DFT results

formula, symmetry, method, result
HfTi2Cu3, P-3m1, PBEsol+SOC, magnetic moment 0.40 μB per atom
Ca2AgSi, Fm-3m, DFT-PBEsol, volume 22.9 Å³ per atom